Computed values

[rev-vdW-DF2 in Quantum ESPRESSO on VASP's geometries] monolayer MoSe2 capped with one MoSSe layer (Se-Mo-S, S facing up) in AbA BaB stacking order, registry given bottom first, anions in caps, strained to a shared lattice constant a (remark: not checked against measurements; a Janus layer's step is sensitive to this code's pseudopotentials): dipole potential step (upper vacuum relative to lower vacuum) = -672.0 mV
[RPBE//r²SCAN+rVV10] otherwise H-covered Si(001)-2×1, reaction BCl3(g) → BCl2* + Cl* (dissociative adsorption) at neighbouring atoms of two dimers in one row (bare Si and bare Si), 2.36 nm² cell (remark: not checked against measurements): reaction energy relative to the separated reactants = -1.86 eV